According to r2SCAN+rVV10, a metal-ferroelectric-metal stack of (001)-oriented Pca2_1 Hf0.5Zr0.5O2 and Si-terminated CoSi2(001) at zero bias (8 cation planes thick, ordered alloy, fluorite-type CoSi2 strained to fit the film, abrupt single-domain model, polarization counted from cubic fluorite, with 1/2 O removed and 1/2 N added for each outermost cation at its top interface, polarized toward the top interface, planes counted from the interface that the polarization points away from) (remark: not checked against measurements; the electrode is strained by up to 5.1%) has an average cation charge from Bader analysis in cation layer 7 of 2.66 e and an average cation charge from Bader analysis in cation layer 8 of 2.34 e.
According to r2SCAN+rVV10, a metal-ferroelectric-metal stack of (001)-oriented P4mm PbTiO3 and Ag(001) electrodes at zero bias (film of 16 cation planes ending in TiO2 below and PbO above, silver (fcc) electrodes adopting the film's in-plane lattice, abrupt single-domain model, polarized toward the top interface by spontaneous reversal from the opposite polarity, planes counted from the interface P points away from) (remark: not checked against measurements; the electrode is strained by up to 5.0%) has an average cation charge from Bader analysis in cation layer 7 of 2.30 e, an average cation charge from Bader analysis in cation layer 8 of 1.43 e, an average cation charge from Bader analysis in cation layer 9 of 2.30 e, an average cation charge from Bader analysis in cation layer 10 of 1.43 e, an average cation charge from Bader analysis in cation layer 11 of 2.30 e and an average cation charge from Bader analysis in cation layer 12 of 1.43 e.
At the r2SCAN+rVV10 level, a shorted capacitor of tetragonal (P4mm) BaTiO3 (001) between O-ended RuO2(110) electrodes (11 cation planes thick, ending in BaO, rutile RuO2 strained to fit the film, single domain, polarity named as it started, planes counted from the interface that the polarization points away from) (remark: not checked against measurements; the film didn't stay uniform, so its phase and any polarization are only the starting ones; an interface reacted) shows an average cation charge from Bader analysis in cation layer 7 of 1.56 e, an average cation charge from Bader analysis in cation layer 8 of 2.29 e, an average cation charge from Bader analysis in cation layer 9 of 1.56 e, an average cation charge from Bader analysis in cation layer 10 of 2.25 e and an average cation charge from Bader analysis in cation layer 11 of 1.59 e.
At the r2SCAN+rVV10 level, a short-circuited capacitor of tetragonal P4mm KNbO3(001) with Ru-terminated RuAl(001) electrodes (16 cation-plane slab terminated by NbO2 at the bottom and KO at the top, RuAl electrodes (CsCl structure type) strained in-plane to the film, abrupt interfaces, single domain, P up (away from the bottom interface), planes counted starting at the interface P points away from) (remark: not checked against measurements; the electrode is strained by up to 5.8%) shows an average cation charge from Bader analysis in cation layer 7 of 2.86 e, an average cation charge from Bader analysis in cation layer 8 of 0.83 e, an average cation charge from Bader analysis in cation layer 9 of 2.86 e, an average cation charge from Bader analysis in cation layer 10 of 0.83 e, an average cation charge from Bader analysis in cation layer 11 of 2.86 e and an average cation charge from Bader analysis in cation layer 12 of 0.83 e.